{"compound": "isolated neutral Mn–Rb atom pair", "system": "Φ = V/V_C, with V_C the bare-nucleus Coulomb repulsion, lowest electronic state found", "method": "scalar-relativistic r2SCAN", "remark": "not checked against measurements", "interatomic screening function at 0.6 Å separation": 0.0391, "interatomic screening function at 0.7 Å separation": 0.0270, "interatomic screening function at 0.8 Å separation": 0.0185, "interatomic screening function at 0.9 Å separation": 0.0126, "interatomic screening function at 1 Å separation": 0.00886, "interatomic screening function at 1.1 Å separation": 0.00626}
{"compound": "isolated neutral Ni–As atom pair", "system": "Φ = V/V_C, with V_C the bare-nucleus Coulomb repulsion, lowest electronic state found", "method": "scalar-relativistic r2SCAN", "remark": "not checked against measurements", "interatomic screening function at 0.25 Å separation": 0.179, "interatomic screening function at 0.3 Å separation": 0.141, "interatomic screening function at 0.35 Å separation": 0.110, "interatomic screening function at 0.4 Å separation": 0.0852, "interatomic screening function at 0.45 Å separation": 0.0672, "interatomic screening function at 0.5 Å separation": 0.0542}
{"compound": "isolated neutral Li–Mg atom pair", "system": "Φ = V/V_C, with V_C the bare-nucleus Coulomb repulsion, lowest electronic state found", "method": "scalar-relativistic r2SCAN", "remark": "not checked against measurements", "interatomic screening function at 0.05 Å separation": 0.724, "interatomic screening function at 0.07 Å separation": 0.652, "interatomic screening function at 0.1 Å separation": 0.561, "interatomic screening function at 0.125 Å separation": 0.496, "interatomic screening function at 0.15 Å separation": 0.439, "interatomic screening function at 0.2 Å separation": 0.348}
{"compound": "isolated neutral V–Kr atom pair", "system": "Φ = V/V_C, with V_C the bare-nucleus Coulomb repulsion, lowest electronic state found", "method": "scalar-relativistic r2SCAN", "remark": "not checked against measurements", "interatomic screening function at 0.6 Å separation": 0.0404, "interatomic screening function at 0.7 Å separation": 0.0289, "interatomic screening function at 0.8 Å separation": 0.0208}